Task: estimate the detailed balance with unit sticking on r2SCAN+rVV10//rev-vdW-DF2 result for Al(N(CH3)2)2(EtCp) adsorbed on Al-terminated NiAl(100) (remark: the same calculation in rev-vdW-DF2 missed its lab check on binding energies; an adsorbate's ring lies on the surface, and has nearly left its metal; some starts fell apart, so it may be short-lived).
Answer: log₁₀ of the desorption rate coefficient in s⁻¹ at 200 °C -24.7, log₁₀ of the desorption rate coefficient in s⁻¹ at 300 °C -16.4 and log₁₀ of the desorption rate coefficient in s⁻¹ at 400 °C -10.6

Task: estimate the detailed balance with unit sticking on r2SCAN+rVV10//rev-vdW-DF2 result for Al(CH₃)₂F adsorbed on Al-terminated D023-ZrAl₃(110) (remark: the same calculation in rev-vdW-DF2 missed its lab check on binding energies; some starts fell apart, so it may be short-lived).
Answer: log₁₀ of the desorption rate coefficient in s⁻¹ at 200 °C -0.1, log₁₀ of the desorption rate coefficient in s⁻¹ at 300 °C 3.0 and log₁₀ of the desorption rate coefficient in s⁻¹ at 400 °C 5.2